Calculated properties

| Compound | Symmetry | System | Theory | Remark | Result |
|---|---|---|---|---|---|
| reaction NbCp(CO)* → Nb(Cp)* + CO* on Si-terminated NbSi2(10-12) | - | - | rev-vdW-DF2 | this method missed its lab check; the surface itself rearranges; no saddle, as the path falls straight to the products | barrier along the proposed path, relative to the adsorbed reactant 0.31 eV |
| H/Si(111) (initially one H atop each surface Si) with 0.9 × 10¹⁴ cm⁻² of added HCl | - | recoil ejection of SiCl from the surface, T = 0 K, supercell area 1.15 nm², one trajectory following a 9.623 eV outward normal recoil of the whole SiCl species, with its Si atom 2.24 Å deeper than the topmost atom and 3 Si–Si bonds to the surface | r2SCAN molecular dynamics | - | kinetic energy of SiCl along the surface normal at t = 124.09 fs 0.80 eV |
| ZB indium phosphide | - | Rh atom occupying an In lattice site, each chemical potential set to the energy per atom of the pure element | HSE06 | a hybrid suits this metal reservoir poorly; not checked against measurements | defect formation enthalpy with the Fermi energy at midgap 1.59 eV; lowest-formation-energy charge state at midgap 0.00 e; defect formation energy ΔH_D,q (q = +2, E_F = E_V) 0.95 eV; defect formation energy ΔH_D,q (q = +1, E_F = E_V) 1.03 eV; defect formation energy ΔH_D,q (q = 0, E_F = E_V) 1.59 eV; defect formation energy ΔH_D,q (q = -1, E_F = E_V) 2.49 eV |
| aqueous conversion of [Sr(C3H2O4)(H2O)6] (square antiprismatic, singlet, ligand bound by 2 carboxyl O) to [Sr(C3H2O4)(H2O)7] (square antiprismatic, singlet, ligand bound by 1 carboxyl O) | - | balanced by liquid water; ligand, in any protonation state: malonate | r2SCAN-D4/SMD//B3LYP-D4 with no outer waters | not checked against measurements | standard Gibbs free energy change at 25 °C -1.9 kJ/mol |
| α-cristobalite SiO₂(101) surface with 4.9 single silanols/nm² | - | etch step (*CH2)(*O)2SiF + HF(g) + NH3(g) → (*CH2)(*O)SiF2 + *OH + NH3(g) (HF breaking the Si-O back bond, with NH3 as the proton's relay; CH2 in place of one of the site's O neighbours), supercell cross-section 1.63 nm² | HSE06-D3(BJ)//r2SCAN+rVV10 | r2SCAN+rVV10 missed its lab check on barriers; a lower adsorbed state, with the proton already passed, may exist | ΔE‡ relative to the adsorbed reactants 1.16 eV |
| β-silicon nitride | P6₃/m | interstitial Fe atom, charge +1, spin 3/2, about S6 symmetry, nucleus: Si with 4 N at 1.72 to 1.76 Å, 3.47 Å from the atom with the most spin, mean of 6 alike | PBEsol on HSE06 geometries | - | spin density integrated over the atom's Voronoi cell 0.001 electrons |
| Ru adatom on O-covered Ru(0001) (θ = 0.25 ML) | - | - | GGA-PBEsol | the same calculation in r2SCAN+rVV10 missed its lab check on metal adatoms; the adatom is metastable, as it's lower once it enters or rearranges the surface; the added element's arrangement is assumed | energy of adsorption from the free atom (negative for stable adsorption) -5.487 eV |
| restructured a-InGaZnO₄ with OH groups after adsorption of 1.7 HCl molecules per nm² | - | 1.16 nm^2 surface supercell | RPBE//r2SCAN+rVV10 | a rebuilt layer, which a real surface needn't reach; one patch of a glass that a learned potential made | E_vac(modified) − E_vac(unmodified), each relative to the potential deep in the slab 0.42 eV |
| (Ca, Si)-codoped w-AlN with Ca on 8.33% and Si on 8.33% of cation sites | - | (0001) growth plane, 0% biaxial strain, disorder represented by a single quasi-random Al₄₀Ca₄Si₄N₄₈ supercell | GGA-PBEsol | the same calculation in r2SCAN+rVV10 missed its lab check | high-frequency dielectric constant perpendicular to the c axis 4.73; ε_∞ parallel to c 4.94 |
| LaAuSn | P6₃mc | r2SCAN lattice parameters and atomic positions | r2SCAN + Boltzmann transport with a constant mean free path | this method missed its lab check; its Fermi surface is small, so slight doping could change this greatly | 295 K Hall concentration (unsigned, from the mean Hall coefficient) 0.0675 ×10²² cm⁻³; Hall mobility per nm of mean free path at 295 K 3.42 cm2/V·s |
| the gas-phase dissociation PH2(NHMe)⁺ → PH2⁺ + NHMe | - | - | ωB97M-V//ωB97X-D3(BJ) | not checked against measurements | dissociation energy D_0 4.56 eV |
| cleavage of the Si–Si bond in the Si cluster model Si(SiH₃)(OH)₂-SiH₃ by aqueous NH₂O⁻ | - | 3 extra explicit H2O, [etchant] = 1 M, associative pathway | ωB97M-V/C-PCM//B3LYP-D4 | this method missed its lab check | Gibbs free energy of activation ΔG‡ at 25 °C for the greatest climb from the reactants or any previously reached minimum 39.5 kJ/mol; log10 of the reaction rate per bond in 1/s from the Eyring equation at 25 °C with 1 M etchant 5.9 |
| GaAs (gallium arsenide) | F4̄3m | As-site P at the (111) ESF, charge state 0 | PBEsol on rescaled r2SCAN geometries (VASP) | not checked against measurements | E_seg at the site nearest the fault plane, negative for binding -0.001 eV |
| reaction AlH3(N(CH3)3)* → AlH2(N(CH3)3)* + H* on Ir(111) precovered with 11.6 F per nm² | - | cell cross-section 1.03 nm^2 | r2SCAN+rVV10//rev-vdW-DF2 | the same calculation in rev-vdW-DF2 missed its lab check on clean surfaces' barriers; it may split as it lands; the saddle has no imaginary mode on a rigid slab | transition-state energy relative to the adsorbed reactant 0.15 eV |
| Al(111)/wz-Ga₀.₆₇Sc₀.₃₃N(0001)/Al(111) heterostructure under short-circuit conditions | - | 8 cation planes thick, ordered alloy with zigzag chains of the rarer cation, fcc Al strained to fit the film, single domain, planes counted from the interface that the polarization points away from | r2SCAN+rVV10 | not checked against measurements; an electrode reconstructed; an interface reacted | out-of-plane polar displacement of cations relative to anions in cation layer 7 0.59 Å; out-of-plane polar displacement of cations relative to anions in cation layer 8 0.65 Å |
| BO_ad → B_ad + O_ad on RhSi(011) (MnP-type, Si-terminated, axes b < a < c) | - | - | rev-vdW-DF2 | not checked against measurements | energy of reaction with all species adsorbed separately 2.38 eV |
| ZrCl4 adsorbed on bare Co(0001) | - | coverage 1.19 per nm², intact | r2SCAN+rVV10 | - | length of the shortest adsorbate-to-surface Zr-Co bond 2.28 Å; length of the shortest adsorbate-to-surface Cl-Co bond 2.48 Å; largest change in zirconium-chlorine bond length on adsorption 0.287 Å |
| fivefold site of GaF₃(011̄2) | - | reaction Ga(hfac)2* + F* → Ga vacancy + GaF(hfac)2(g) at a top Ga atom (originally bonded to 5 F), 2.01 nm^2 surface supercell | RPBE//r2SCAN+rVV10 | not checked against measurements; a state may be metastable | ΔE_des of the etch product -1.02 eV |
| Si₂H₆ on a NiSi(010) surface terminated by both Ni and Si atoms (indexed with b < a < c) | - | - | rev-vdW-DF2 | this method missed its lab check on binding energies | free energy of adsorption with harmonic vibrational contributions at 200 °C and 10 Pa 0.24 eV; free energy of adsorption with harmonic vibrational contributions at 300 °C and 10 Pa 0.48 eV; free energy of adsorption with harmonic vibrational contributions at 400 °C and 10 Pa 0.73 eV |
| the gas-phase ion-pair formation e⁻ + SeF2 → SeF⁺ + F⁻ + e⁻ | - | - | ωB97M-V//ωB97X-D3(BJ) | not checked against measurements | thermochemical reaction threshold ΔE(0 K) 10.00 eV |
| Si2Cl6* → SiCl2SiCl3* + Cl* on Co-precovered, Si-terminated CoSi2(111) (2.7 Co/nm²) | - | cell cross-section 1.12 nm^2 | r2SCAN+rVV10//rev-vdW-DF2 | the same calculation in rev-vdW-DF2 missed its lab check on clean surfaces' barriers; may include the slab's own magnetism; DFT didn't follow the whole path; the saddle is mainly another motion than the bond's breaking; it binds differently on the clean surface | transition-state energy relative to that on the clean surface, both referenced to the gas phase -1.11 eV |
| Si-rich hydrogenated amorphous silicon nitride (a-SiN:H, 13 at.% H, Si₅₂N₅₆H₁₆ supercell) | - | reaction Si-H + HF → Si-F + H2 of one molecule with one Si-H bond, one 1.47 Å bond chosen for a low-energy saddle point, first coordination shell 1 H + 3 N around the attacked Si and 1 Si around the leaving H | r2SCAN+rVV10 | not checked against measurements; the glass is a bond-switching model | energy of the molecular precursor state relative to the gas-phase molecule plus the empty glass 0.85 eV |
| the reaction cyclo[CH2CH2CH2CH2CH2]* → cyclo[CH2CH2CH2CH2CH]* + H* on N/Ti-terminated TiN(100) | - | - | optB88-vdW//rev-vdW-DF2 | the same calculation in rev-vdW-DF2 missed its lab check | transition-state energy relative to the adsorbed reactant 1.45 eV; E_a,app (from the gas-phase reactant) 0.87 eV |
| rocksalt-structured AlN with 4.17% of its cation sites taken by Mg and 4.17% by Zr | - | fully relaxed Al₄₄Mg₂Zr₂N₄₈ supercell, one special quasi-random structure | r²SCAN | the same calculation in HSE06 missed its lab check | calculated band gap E_g (counting any defect levels) 3.13 eV |